With PET-OMat-S (machine-learned potential), we obtain for SbFeNi2O6 (R3, no. 146) ((0001) in-plane biaxial strain of +1%) an energy relative to the unstrained cell of 2.254 meV/atom and a mean in-plane stress, positive in tension of 3.299 GPa. With PBEsol, we obtain for Pd2CdAl3 (Fmm2, no. 42) (at the lattice parameters of Pd2InAl3) a density of states within about 0.2 eV of the Fermi level of 0.408 states/eV per atom. With PBEsol, we obtain for cubic lanthanum aluminium oxide an energy relative to the Cmcm structure of -76.81 meV/atom. Calculations on Zn2Bi (I4_1/amd, no. 141) with r2SCAN yield a density of states within about 0.2 eV of the Fermi level of 0.416 states/eV per atom. With PW91, we obtain for a sheet of MoS2 (on the lattice of MoSe2) an ionization energy of 5.7 eV. Calculations on Mg2CdZnO4 (C2/m, no. 12) with HSE06@PBE yield a calculated band gap of 3.5 eV. Calculations on a nanosheet of GeBi2Te4 with PBEsol (remark: doubtful) yield an electron affinity of 4.2 eV. Calculations on CuSbTe2 (copper antimony ditelluride) (R3m, no. 160) (under 2 GPa pressure) with LDA yield a volume of 29 Å³/atom. Calculations on ZrTiTaN3 (P3m1, no. 156) with rSCAN yield a density of states within about 0.2 eV of the Fermi level of 0.392 states/eV per atom. Calculations on InAlGa2As2Bi2 (Pm) (+2.4% shear strain between [001] and [010]) with PET-OMat-S+D3(BJ) (machine-learned potential) yield an energy relative to the unstrained cell of 1.098 meV/atom and a shear stress of 0.532 GPa. Calculations on KNaGa2O4 (P-1, no. 2) with WC yield a mean electron mass of 0.30 m_e. With WC, we obtain for VCoSi (F-43m) (-3% biaxial strain in the (001) plane) a mean electron mass of 0.21 m_e. Calculations on a nanosheet of WMoS4 with r2SCAN yield a mean distance to the nearest neighbour of 2.414 Å, a height between the outermost atoms of 3.451 Å, a lattice constant a of 3.199 Å, a lattice constant b of 5.708 Å and a mean distance from the S site to its 3 nearest neighbours of 2.442 Å. With GFN1-xTB (tight binding), we obtain for Co2Ni2GeSi3 (Pm, no. 6) (-2% [001] uniaxial strain) a volume of 13 Å³/atom. With PBEsol, we obtain for Li2PbMoSe4 (Pmm2) (at 2 GPa) a net moment of 0.2 μB/atom. Calculations on SrGaAl2Si (P-3m1, no. 164) (+1% [1-100] uniaxial strain) with RPBE yield a density of states within about 0.2 eV of the Fermi level of 0.312 states/eV per atom. With PBE, we obtain for TiMn5Sn2 (Amm2, no. 38) ((100) in-plane biaxial strain of +3%) (remark: doubtful) a density of states within about 0.2 eV of the Fermi level of 0.854 states/eV per atom, a spin polarisation near the Fermi level of -11.92 %, a largest spin moment on one atom of 2.361 μB, an energy relative to the unstrained cell of 17.35 meV/atom and a mean in-plane stress, positive in tension of 5.927 GPa. Calculations on YInAlN3 (P2_1, no. 4) (strained +3.6% in shear between [100] and [010]) with PBEsol yield a hole mass (harmonic mean over directions) of 1.895 m_e, an energy relative to the unstrained cell of 3.849 meV/atom and a shear stress of 2.421 GPa. With PET-OMat-S (machine-learned potential), we obtain for NaLiPd6 (C2/m) a bulk modulus of 108 GPa. Calculations on a nanosheet of GeSb2S4 with rev-vdW-DF2 (remark: doubtful) yield an electron affinity of 5.1 eV. With PBEsol, we obtain for KRbMn2F6 (Fm-3m, no. 225) ((001) in-plane biaxial strain of +2.25%) (remark: doubtful: the result may have an error that comes from the set-up or the analysis) a largest spin moment on one atom of 4.124 μB. With CHGNet 0.3.0 (machine-learned potential), we obtain for a nanosheet of VSnS4 (remark: without LO-TO splitting) a top optical phonon of 270 cm-1. With PBEsol, we obtain for GeSi3O8 (C2/m, no. 12) a calculated band gap of 3.9 eV. Calculations on SnCdO2 (P2_1/m, no. 11) (at the lattice parameters of SnZnO2) with PBE0@PBE yield a calculated smallest direct gap of 2.150 eV. Calculations on W3TaS2Se6 (Pm, no. 6) with PBE (remark: doubtful: it includes the strain energy of another functional's geometry) yield an energy of formation of -0.6 eV/atom. With HSEsol, we obtain for Co4GeSi3 (R3, no. 146) (under 12 GPa pressure) a calculated band gap of 0.0 eV. Calculations on ZrVSi2 (Immm, no. 71) with r2SCAN yield a density of states within about 0.2 eV of the Fermi level of 0.488 states/eV per atom and a mean Fermi velocity of 5.260 10⁵ m/s. Calculations on TiSi2O6 (C222, no. 21) (C222 chemical order, 33% hetero-pairs) with rigid-ion Morse (force field) yield a volume of 15 Å³/atom. Calculations on rhombohedral Bi (R-3m) (+3% shear strain between [0001] and [11-20]) with PBE (remark: doubtful: the average over energy may be far from the value at the Fermi level itself, and can even change the other way) yield a density of states within about 0.2 eV of the Fermi level of 0.085 states/eV per atom. Calculations on SnSi4Ge5 (R3m, no. 160) ((0001) in-plane biaxial strain of -2.25%) with PBE yield a density of states within about 0.2 eV of the Fermi level of 0.089 states/eV per atom. With PET-OMAD-S (machine-learned potential), we obtain for Ta2NbP3 (P-6m2) an elastic constant C44 of 183.4 GPa. Calculations on CoPtSi2 (Pmm2, no. 25) with PET-OMat-S (machine-learned potential) yield an energy of formation of -0.5 eV/atom.